{"compound": "Tl₃AsSe₃", "space_group": "R3m", "method": "r2SCAN+rVV10", "average on-site force constant of Tl [N/m]": 27, "average on-site force constant of As [N/m]": 154, "average on-site force constant of Se [N/m]": 76}
{"compound": "RbLi₆B₂O₆F", "space_group": "Pnma", "method": "DFT (r2SCAN)", "average on-site force constant of Rb [N/m]": 32, "average on-site force constant of Li [N/m]": 89, "average on-site force constant of B [N/m]": 628, "average on-site force constant of O [N/m]": 311, "average on-site force constant of F [N/m]": 74}
{"compound": "ZrFe₂O₅", "space_group": "Cmcm", "method": "r2SCAN+U", "average on-site force constant of Fe [N/m]": 246, "average on-site force constant of Zr [N/m]": 386, "average on-site force constant of O [N/m]": 203}
{"compound": "AgSi₂BO₆", "space_group": "C2/c", "method": "DFT (r2SCAN)", "average on-site force constant of Ag [N/m]": 97, "average on-site force constant of Si [N/m]": 740, "average on-site force constant of B [N/m]": 481, "average on-site force constant of O [N/m]": 392}